{"formula": "largely disordered Cu3Lu gate on a-ZrO2, with 7 O/nm² at the interface", "xc": "r2SCAN", "remark": "a learned potential made the glass; this method failed its lab check", "effective gate work function φm,eff [eV]": 3.777}
{"formula": "ScH2 on Ge(111)", "xc": "r2SCAN", "interface energy per unit area [J m-2]": 0.50}
{"formula": "tetragonal CdSiAs2(110)/tetragonal AgGaS2(110) interface, coincidence cell 2", "xc": "r²SCAN+rVV10", "interfacial work of separation [J m-2]": 0.65, "shortest interfacial contact distance [Å]": 2.22, "interface dipole [eV]": -0.21}
{"formula": "Rh(001) in contact with YAlO3(100)", "xc": "r²SCAN+rVV10", "remark": "this method failed a lab check: a work of adhesion's change between two substrates", "interfacial work of separation [J m-2]": 1.66, "Wad (capped at 2γ_metal) [J m-2]": 1.66, "contact angle θ [degrees]": 117}